Simulation summary

compound & space group & system & functional & remark & result \\
\hline
Ru$_{3}$TiBa$_{4}$O$_{12}$ & R$\bar{3}$m & - & r²SCAN & - & ΔH$_{f}$ -2.40 eV atom⁻¹ \\
SnTeSe$_{4}$ & C2/m & - & HSE06+SOC & - & 300 K thermoelectric power (TEP) without doping -116 μV/K; 600 K thermoelectric power (TEP) without doping -91 μV/K; 900 K thermoelectric power (TEP) without doping -79 μV/K \\
VCo$_{3}$Se$_{4}$ & R3m & - & r²SCAN & has imaginary modes & largest imaginary phonon frequency -17 cm^-1; highest phonon frequency ω$_{max}$ 353 cm^-1; highest zone-center longitudinal optical phonon frequency 339 cm^-1 \\
Pa$_{2}$N$_{3}$Cl & C2/m & absolute temperature 300 K & r2SCAN+rVV10 & - & phonon thermal conductivity 6.1 W/(m K); isotopically pure κ$_{ph}$ 6.1 W/(m K); lattice thermal conductivity at a crystallite size of 100 nm 4.0 W/(m K); lattice thermal diffusivity 3.1 mm²/s; volumetric specific heat at constant volume 1.94 MJ/(m³ K); anharmonic phonon linewidth as a percentage of phonon frequency (weighted by heat capacity) 1.6 \\